Calculated properties

At the DFT-PBEsol level, MgNb₂S₄ (space group Pnnm) (remark: doubtful) shows an electron effective mass of 0.54 m_0.
At the TASK level, SnS2 (space group R-3m) shows an electron effective mass of 0.65 m_0.
According to HLE16, CdCl2-type magnesium chloride has an electron effective mass of 0.56 m_0.
At the optB86b-vdW level, Bi3Sb3S2Te7 (space group P1) shows an electron effective mass of 0.17 m_0.